ωB97X-D3(BJ) run on gaseous ScBr3⁻, doublet, anion of: scandium tribromide finished: stockholder (Hirshfeld) charge on Sc = 0.15 e, Hirshfeld charge on each Br atom = -0.38 e, Hirshfeld spin density on Sc = 0.95, spin population (Hirshfeld) of each bromine atom = 0.02